Calculated properties

compound & case & theory & remark & result \\
\hline
first intermediate in the aqueous oxidation of the Ge-Ge bond of Ge(OH)2-Ge on an edge of a ten-atom cage cut from germanium and capped with H, as on a (100) face (a cluster model of germanium) by peracetic acid & 3 further explicit waters, etchant at 1 mol/L, multistep oxidation; at this point: adduct & ωB97M-V/SMD//B3LYP-D4 & - & Ge-Ge Wiberg bond order (bond to the leaving group) 0.90; intrinsic atomic orbital charge on the central Ge 0.92 e; intrinsic atomic orbital charge on the leaving Ge 0.01 e \\
In-Ga-Zn oxide (amorphous, 1:4:1 metal atomic ratio) & O atom (of a hydroxyl; neighbours Zn at 1.90 Å (which has 4 O), Zn at 1.95 Å (4 O), Ga at 2.26 Å (5 O); H at 1.005 Å; 1.01 Å from the defect) at interstitial H (charge +1; as a hydroxyl; nearest metals Ga at 2.3 Å, Zn at 2.4 Å, Zn at 2.4 Å, Ga at 2.7 Å and Ga at 3.0 Å), broadened by 1 eV, energy scale aligned to the experimental peak of ZnO & LAK with a full core hole on r²SCAN geometries & such values missed their lab check; a learned potential made the glass & onset of the O K-edge absorption (where the cross-section reaches 0.25 Mb) 533.80 eV; centroid of the O K-edge absorption (over 528 to 548 eV) 539.93 eV; peak energy of the O K-edge absorption (1st of 4 peaks) 536.2 eV; peak energy of the O K-edge absorption (2nd of 4 peaks) 538.6 eV; peak energy of the O K-edge absorption (3rd of 4 peaks) 540.3 eV; peak energy of the O K-edge absorption (4th of 4 peaks) 545.6 eV \\